When the elementary step SiClF₃* → SiF₃* + Cl* at the Co/Si-terminated (100) surface of CoSi is calculated with harmonic transition-state theory on RPBE//rev-vdW-DF2 (remark: DFT didn't follow the whole path), the log₁₀(k_−1/s⁻¹), reverse step, per site with θ = 1 for each reacting adsorbate, T = 300 °C is -0.7 and the log10 of the reaction probability per incident gas molecule at 300 °C is -10.9.

We ran r2SCAN on an O atom (bonded to 2 Ga and 1 Zn; 3.03 Å from the defect) at interstitial H (charge +1; as a hydroxyl; nearest metals Ga at 2.5 Å, In at 2.6 Å, Zn at 2.7 Å, Ga at 2.9 Å and Ga at 3.3 Å) in amorphous In-Ga-Zn-O (In:Ga:Zn = 1:3:2) (remark: such values missed their lab check; a learned potential made the glass) and found that its NQCC C_Q for ¹⁷O is 4.50 MHz and its electric field gradient asymmetry parameter is 0.24.